Within DFT-LDA, a Ta substitutional on Y in hexagonal YIr₂ (No. 194) (25% Ta) is found to have a near-Fermi-level density of states (DOS, window half-width ≈ 0.4 eV) of 0.681 states/eV per atom.

Sr2CaIr (Pnma) was studied in AM05, where its near-Fermi-level density of states (DOS, window half-width ≈ 0.4 eV) equals 0.557 states/eV per atom.